Simulation summary

r2SCAN predicts that an O vacancy with added H near the interface of amorphous La2O3 on amorphous SiO2 (3.1 Å into the amorphous La2O3 from interface 1) (remark: one site in one model; a lower structure may be missing; the passivant doesn't stay bonded at the defect; includes a wider rearrangement of the stack; not checked against measurements) has an E_bind (> 0 if bound) relative to interstitial H 5.5 Å into amorphous La2O3, EF at VBM (a-La2O3) of 0.04 eV and an E_bind (> 0 if bound) relative to interstitial H 5.5 Å into amorphous La2O3, EF at mid-gap (a-La2O3) of 0.04 eV.